Calculated properties

- amorphous phase of SnO2, reaction Sn-O + HF → Sn-F + H-O of one molecule with one Sn-O bond, single site picked for low TS energy, d(Sn–O) = 1.93 Å, attacked Sn coordination 5 O, leaving O coordination 2 Sn, ∠Sn–O–Sn = 141°, results for the product: r²SCAN+rVV10 (remark: a learned potential made the glass; other bonds change too; the molecule falls apart with no barrier; the attacked bond doesn't fully break) atoms-in-molecules (AIM) charge on the Sn undergoing attack 2.60 e, partial charge (Bader) on the leaving O -1.32 e, net Bader charge on the reacting molecule's F -0.78 e, Bader charge on the transferred H atom 0.67 e